{"compound": "BAs", "space_group": "F-43m", "system": "under uniaxial strain perpendicular to (110), in-plane lattice parameters fixed", "method": "DFT (r2SCAN)", "volume change at 18% tensile strain [%]": 18.0, "volume change at 21% tensile strain [%]": 21.0, "volume change at 24% tensile strain [%]": 24.0, "volume change at 27% tensile strain [%]": 27.0, "volume change at 30% tensile strain [%]": 30.0}
{"compound": "GeTe", "space_group": "R3m", "system": "polar rhombohedral structure, in biaxial tension in (10-10), equal strains in the plane, free along its normal", "method": "DFT (r2SCAN)", "remark": "past the first instability in r2SCAN", "volumetric strain under a biaxial strain of 6% [%]": 8.4, "volumetric strain under a biaxial strain of 8% [%]": 11.1, "volumetric strain under a biaxial strain of 10% [%]": 13.6, "volumetric strain under a biaxial strain of 12% [%]": 16.0, "volumetric strain under a biaxial strain of 14% [%]": 18.3, "volumetric strain under a biaxial strain of 16% [%]": 20.6}
{"compound": "Cu", "space_group": "Fm-3m", "system": "ordered Sb-for-Cu substitution (1 per 16 Cu sites), Cu15Sb (neutral, Im-3m), loaded in tension along [110] with the transverse and shear stresses relaxed", "method": "DFT (r2SCAN)", "volume change at 1% tensile strain [%]": 0.3, "volume change at 2.5% tensile strain [%]": 0.6, "volume change at 5% tensile strain [%]": 1.0, "volume change at 6.2% tensile strain [%]": 1.2, "volume change at 7.5% tensile strain [%]": 1.2, "volume change at 8.1% tensile strain [%]": 1.2}
{"compound": "AlCo", "space_group": "Pm-3m", "system": "under uniaxial strain perpendicular to (111), in-plane lattice parameters fixed", "method": "DFT (r2SCAN)", "remark": "run without spin, though a magnetic state lies lower at the highest stress", "volume change at 36% tensile strain [%]": 36.0}
{"compound": "ZrN", "space_group": "Fm-3m", "system": "under uniaxial tension along [221], all other stress components relaxed", "method": "DFT (r2SCAN)", "volume change at 15% tensile strain [%]": 7.6, "volume change at 17.5% tensile strain [%]": 9.0, "volume change at 20% tensile strain [%]": 10.4, "volume change at 22.5% tensile strain [%]": 11.7, "volume change at 25% tensile strain [%]": 13.4, "volume change at 27.5% tensile strain [%]": 15.3}
{"compound": "SiO2", "space_group": "P41212", "system": "α-cristobalite structure, in tension along [001], other stresses relaxed", "method": "DFT (r2SCAN)", "remark": "past the peak, where the crystal may have given way; past the first instability in r2SCAN", "volume change at 52.5% tensile strain [%]": 28.2}
{"compound": "InAs", "space_group": "F-43m", "system": "in compression along [110], other stresses relaxed", "method": "DFT (r2SCAN)", "(V − V0)/V0 at 12% strain in compression [%]": -6.3}